First-principles data

the RPA on a reaction (on r2SCAN's orbitals, with some energies from r2SCAN) run on LaNi3B [Imma], reaction: uptake_O2 (remark: with the correction of another form of a product) finished: RPA energy release (−ΔE) for the O₂ uptake reaction = 11.43 eV per molecule
r²SCAN run on Pt₃Ge₂ [Pnma, No. 62] finished: modulus of rigidity = 56 GPa, tensile modulus = 153 GPa
r2SCAN+rVV10 run on Li2SrSe2 [P-3m1] finished: formation energy per atom = -1.79 eV/atom
r²SCAN run on Ni3Pt4 [R3] finished: B0 = 217 GPa